{"compound": "CrWO3F3", "space_group": "R3, rhombohedral", "method": "r2SCAN", "incompressibility [GPa]": 31}
{"compound": "KFePdF6", "space_group": "P4mm, tetragonal", "method": "r2SCAN+U", "density [g/cm^3]": 3.78, "signed distance to the hull of all other phases (positive above) [meV per atom]": 66}